Y3NbO [Pm-3m, No. 221] by r2SCAN+rVV10 -> net magnetic moment μ 0.20 μB/atom
SmMn6Ge6 [P6/mmm] by r²SCAN (remark: 4f moments left out) -> net magnetic moment μ 0.00 μB/atom
V6C2N [P-31m] by r²SCAN -> net magnetic moment μ 0.00 μB/atom
Bi24V2O41 [P222] by r²SCAN -> net magnetic moment μ 0.00 μB/atom
Ag2CdGeSe4 [I-4] by r²SCAN -> net magnetic moment μ 0.00 μB/atom
Ti6Sn2As [P-62m] by r²SCAN -> net magnetic moment μ 0.00 μB/atom
CuHg2GaS4 [I-42m, No. 121] by HSE -> net magnetic moment μ 0.00 μB/atom
PdPb2 [I4/mcm, No. 140] by r2SCAN+rVV10 -> net magnetic moment μ 0.00 μB/atom
Cu2InAlO4 [P-3m1, No. 164] by HSE -> net magnetic moment μ 0.00 μB/atom
Cd3Te2S [Cmc2_1, No. 36] by r2SCAN+rVV10 -> net magnetic moment μ 0.00 μB/atom
IrV3O9 [C2/c, No. 15] by r2SCAN+U -> net magnetic moment μ 0.00 μB/atom
Y5InSe4 [I4/m, No. 87] by r2SCAN+rVV10 -> net magnetic moment μ 0.00 μB/atom
CrTiNbSe4 [Cm] by r²SCAN -> net magnetic moment μ 0.00 μB/atom
La2TiO5 [Pnma] by r²SCAN -> net magnetic moment μ 0.00 μB/atom
CsLiCrO4 [P21/c] by r²SCAN -> net magnetic moment μ 0.00 μB/atom
Ba2CuUO6 [I4/m, No. 87] by r2SCAN+U -> net magnetic moment μ 0.00 μB/atom
Bi2TiO5 [Cmc2_1, No. 36] by r2SCANh -> net magnetic moment μ 0.00 μB/atom
LiMn2Al8 [Cm, No. 8] by r²SCAN -> net magnetic moment μ 0.00 μB/atom
Cu2MgSiSe3S [Cm, No. 8] by HSE -> net magnetic moment μ 0.00 μB/atom
RaNiO2 [Cmcm, No. 63] by r2SCAN+U -> net magnetic moment μ 0.00 μB/atom
Mn6ZnGeN2 [P4/mmm, No. 123] by r²SCAN -> net magnetic moment μ 0.01 μB/atom
CrB-type ScSi [Cmcm] by GGA-PBEsol -> net magnetic moment μ 0.00 μB/atom
o-Zr3N4 by r²SCAN -> net magnetic moment μ 0.00 μB/atom
Zr2AlSi2 [Immm] by r²SCAN -> net magnetic moment μ 0.00 μB/atom
SmPt3H3 [P6_3/mmc, No. 194] by HSE06+D3 (remark: 4f moments left out) -> net magnetic moment μ 0.00 μB/atom
Hf4ZnN2 [Cmcm, No. 63] by r2SCAN+rVV10 -> net magnetic moment μ 0.00 μB/atom
ordered GeSe0.75S0.25 [P-1, No. 2] by r2SCAN+D4 -> net magnetic moment μ 0.00 μB/atom
PrNd6Se8 [Fm-3m, No. 225] by r2SCAN+rVV10 (remark: 4f moments left out) -> net magnetic moment μ 0.00 μB/atom
LiCuGa2Te4 [I-4, No. 82] by r2SCAN+rVV10 -> net magnetic moment μ 0.00 μB/atom
Hf2V3Co [R-3m, No. 166] by r2SCAN+rVV10 -> net magnetic moment μ 0.00 μB/atom
CoNiSi4 [R-3m, No. 166] by GGA-PBEsol -> net magnetic moment μ 0.00 μB/atom
4H-SnS2 by HSE06+D3 -> net magnetic moment μ 0.00 μB/atom